First-principles data

Within r2SCAN+rVV10, interstitial H in 2H-WSe2 (P63/mmc) is found to have a number of unpaired spins in charge state +1 of 0.0, a number of unpaired spins in charge state 0 of 1, a number of unpaired spins in charge state -1 of 0.0 and a H site-projected magnetic moment inside the PAW augmentation sphere, defect charge 0 of 0.00 μ_B.

An aluminum atom occupying a silicon lattice site in ordered Ge0.25Si0.75 (P-4m2, No. 115) (ordered alloy, Wyckoff 2g, site coordination 2 Si + 2 Ge, d_avg = 2.38 Å, all Δμ = 0 vs. the pure elements) was studied in r2SCAN with HSE06 band edges (remark: not checked against measurements), where its defect formation energy at mid-gap equals 0.56 eV and its stable charge state q at midgap EF equals -1 e.

Within PBEsol + defect scattering theory, Cu on Co's site in CoSi (P213) (remark: not checked against measurements; only the initial slope, as a whole at.% may add far less; may not be converged with the cell's size) is found to have a specific residual resistivity (dilute limit) of 242 μΩ cm per at.%.

interstitial H near the interface of Si3N4 on the polar faces of Al0.25Ga0.75N (3.6 Å into the Al0.25Ga0.75N from interface 1, the metal face, (0001), of Al0.25Ga0.75N against Si3N4, bonded to 1 N at charge +1, bonded to 1 Al + 2 Ga at charge -1) was studied in TASK (remark: one site in one model; the H stays a proton, with its electrons on the stack's own atoms; its depth differs with its charge; the same calculation in HSE06 missed its lab check), where its effective electron correlation energy, U_eff, of the defect in charge state 0 equals -1.28 eV.

single Cs atom on free-standing graphene with a six-atom vacancy (one ring removed) whose 6 edge atoms are each terminated by one F (at the saddle point for penetration through the sheet) was studied in r2SCAN+rVV10 (remark: the spin state depends on the k-mesh), where its Hirshfeld magnetic moment of Cs equals 0.01 μ_B and its net magnetic moment (spin) equals 0.75 μ_B.

the gas-phase reaction MoO2Br → MoO2 + Br was studied in r2SCAN-D4//PBE0-D3(BJ) (remark: not checked against measurements), where its enthalpy of reaction at 298 K equals 390.9 kJ mol⁻¹.

H interstitial in amorphous Ga-Zn-O (Ga:Zn = 5:1) (174-atom model no. 2, EF = E_CBM, chemical potential from ½H2) was studied in HSE (remark: a learned potential made the glass; not checked against measurements), where its formation energy at the most stable site in charge state +1 equals -0.01 eV and its most-stable-site formation energy (charge -1, only hydridic H counted at -1) equals 0.21 eV.

Within PBE0-D3(BJ)//ωB97X-D3(BJ), the gas-phase dissociative electron attachment e⁻ + TaF4(OH) → TaF3(OH)⁻ + F (remark: not checked against measurements) is found to have a thermodynamic energy threshold E_thr at 0 K of 4.56 eV.

one N atom replacing one O atom in a-InGaZnO4 cooled at a rate of 270 K ps⁻¹ (at an O site with original Zn–O bonds of 1.87 and 1.98 Å and In–O bonds of 2.08 and 2.22 Å) was studied in HSE06 (relaxed in HSE06) (remark: a learned potential made the glass; not checked against measurements, and a related check on crystals missed; the RPA puts such levels lower in energy; one site in one model; includes a lasting rearrangement of the glass), where its transition level (+1/-1) below Ec equals 0.72 eV.

Al-terminated θ-CuAl2(110) under a graphene monolayer (cut with its top layer 1.35 Å above the next (Al) layer, termination variant 1, 163 Å² surface cell) was studied in PBEsol + Boltzmann transport (remark: the same calculation in r2SCAN missed its lab check on pure metals), where its surface diffuseness 1 − p (0 = fully specular) equals 0.373, its current-direction-averaged slope of film resistivity versus inverse thickness per surface, thick-film limit equals 4.66 μΩ cm nm, its dρ/d(1/t) per surface in the thick-film limit, J ∥ [001] equals 3.83 μΩ cm nm and its dρ/d(1/t) per surface in the thick-film limit, J ∥ [1-10] equals 5.50 μΩ cm nm.

Within ωB97M-V/C-PCM//B3LYP-D4, the attack of HCl(aq) that breaks the Si–N bond of Si(NH2)3-NH2 (a cluster representing silicon nitride) (reactants plus 3 explicit H2O, preformed etchant complex conc. 1 M, associative mechanism, alt. to lowest path found) (remark: this method missed its lab check; ωB97M-V's Si-N barriers are far below those from measured etch rates) is found to have a Gibbs free energy of activation ΔG‡ at 25 °C for the greatest climb from the reactants or any previously reached minimum of 68.5 kJ mol⁻¹.

Within HSE06 on r2SCAN geometries, an O atom (bonded to 2 In and 2 Zn at 2.01 to 2.17 Å) in amorphous In-Ga-Zn oxide (In:Ga:Zn = 1:1:4) (defect-free, quenched sample 3) (remark: such values missed their lab check; a learned potential made the glass) is found to have a ¹⁷O quadrupole coupling constant (C_Q) of -3.70 MHz.

Within HSE, polar orthorhombic (Pca2_1) ZrO2, V on 12.5% of cation sites, compensating cation vacancies on 3.12% of cation sites (fully relaxed, single Zr27V4O64 SQS) (remark: not checked against measurements; the polar phase is strongly distorted) is found to have a direction-averaged optical permittivity of 4.75.

Within r2SCAN + T-matrix and Boltzmann transport, an indium atom occupying an aluminum lattice site in α-aluminium oxide (orientationally averaged, 1×10²⁰ cm⁻³ defects in the -2 charge state, In displaced from the lattice site on relaxation, without phonon–carrier scattering) (remark: this method missed its lab check on dopants that give free carriers; the defect's scattering is probably a little low; may not be converged in the phonon mesh) is found to have a LTC at 300 K with a 20 nm boundary MFP of 9.83 W/mK, a LTC at 300 K with a 100 nm boundary MFP of 14.6 W/mK and a LTC at 300 K with a 1000 nm boundary MFP of 20.5 W/mK.

Cu on Ni's site in Ni2Si (Pnma) (the 4c Ni site whose nearest neighbor is Si at 2.32 Å) was studied in GGA-PBEsol (remark: not checked against measurements), where its ΔEf relative to the most stable Cu site (Ni-rich limit set by E_f = 0 for a native defect) equals 0.98 eV, its ΔEf relative to the most stable Cu site (Si-rich limit set by E_f = 0 for a native defect) equals 0.00 eV and its E_f − E_f,min for Cu sites at mid-range chemical potentials equals 0.00 eV.

Within scalar-relativistic PBE0, the manganese–yttrium neutral-atom pair in isolation (lowest-lying state found, central collision (b = 0), energy in the centre-of-mass frame) (remark: not checked against measurements) is found to have an apsis of the collision at 1 eV of 1.889 Å, an apsis of the collision at 3 eV of 1.684 Å, an apsis of the collision at 10 eV of 1.460 Å, an apsis of the collision at 30 eV of 1.246 Å, an apsis of the collision at 100 eV of 1.006 Å and an apsis of the collision at 300 eV of 0.800 Å.

Within RPBE-D3//r2SCAN+rVV10, OH adsorbed on hydroxylated monoclinic ZrO2(-111), with 4.5 bridging OH per nm² (coverage 0.75 per nm², intact) (remark: not checked against measurements) is found to have an adsorbate binding energy Eb (more negative = stronger binding) of -1.35 eV.

Zirconium replacing aluminum at the intrinsic stacking fault on the (111) plane in aluminium (Fm-3m, No. 225) was studied in RPBE on rescaled r2SCAN geometries (VASP) (remark: not checked against measurements; the reference site may not be converged), where its ΔE_seg (site adjacent to the fault plane, nearest position, negative = segregation favored) equals -0.163 eV.

Within HISS, the oxygen vacancy complexed with chlorine in the vicinity of the interface of amorphous Al2O3 with bixbyite-type In2O3(001) (7.3 Å away from interface 1, within the bixbyite In2O3) (remark: one site in one model; not checked against measurements) is found to have an energy gain on capture of a free Cl atom (positive if bound) without change of the charge state +1 of 3.10 eV, an Eb(Cl) (isolated-atom reference, EF = EV of bixbyite In2O3, positive if bound) of -0.25 eV, a Cl binding energy relative to the gas-phase atom (positive when bound, EF midway between the VBM and CBM of bixbyite In2O3) of 1.52 eV and a Cl binding energy Eb (free-atom reference, positive if bound, EF at the bixbyite In2O3 CBM) of 2.93 eV.

Within RPBE, interstitial carbon in ruthenium monoaluminide (Pm-3m, No. 221) (remark: not checked against measurements) is found to have a ΔEf relative to the most stable C site (Ru-rich limit set by E_f = 0 for a native defect) of 0.00 eV, a ΔEf relative to the most stable C site (Al-rich limit set by E_f = 0 for a native defect) of 0.00 eV and an E_f − E_f,min for C sites at mid-range chemical potentials of 0.00 eV.

an m-Hf0.5Zr0.5O2 (100) slab in vacuum (P21/c, 7 cation layers) (clean surfaces, Hf and Zr occupying alternate lattice planes) was studied in r2SCAN+rVV10 (remark: not checked against measurements), where its effective coordination number (ECoN) of cation layer 1 from the higher-vacuum-level surface equals 5.2, its effective coordination number (ECoN) of cation layer 2 from the higher-vacuum-level surface equals 6.7, its effective coordination number (ECoN) of cation layer 3 from the higher-vacuum-level surface equals 6.8, its effective coordination number (ECoN) of cation layer 4 from the higher-vacuum-level surface equals 6.8, its effective coordination number (ECoN) of cation layer 5 from the higher-vacuum-level surface equals 6.8 and its effective coordination number (ECoN) of cation layer 6 from the higher-vacuum-level surface equals 6.8.

A Hf atom (in Cl3H2HfO3Zr; bonded to 3 O, and to 2 O of the surface) of the adsorbed product of the step Hf-O-H* + ZrCl4 → Hf-O-ZrCl3* + HCl (earlier: HfCl4 binds at O-H and loses Cl as HCl, then H2O replaces the grafted group's Cl with OH, releasing HCl (three times)) on α-cristobalite SiO2(101) with 4.9 Q³ silanols/nm² (areal coverage of 0.61 per square nanometer) was studied in PBEsol ΔSCF on r2SCAN+rVV10 geometries (remark: not checked against measurements; the product may have lower forms; less sure for a transition metal in a compound), where its XPS chemical shift of Hf 4f7/2 vs. Hf bonded to 4 Cl in HfCl4(g) equals -1.16 eV.

Within r2SCAN+rVV10//rev-vdW-DF2, SiH2I* → SiHI* + H* on Mo(110) (remark: not checked against measurements) is found to have a reaction energy at infinite separation of the adsorbed species of -0.51 eV.

Within ωB97M-V on a saddle from the learned potential OrbMol-v2, the gas-phase ligand exchange IrCp(CO)2 + AlH3 → IrH(CO)2 + AlH2Cp (remark: not checked against measurements; DFT didn't confirm this saddle) is found to have a TS electronic energy relative to the isolated reactants (singlet surface, step 2 of 2) of -53.3 kJ mol⁻¹.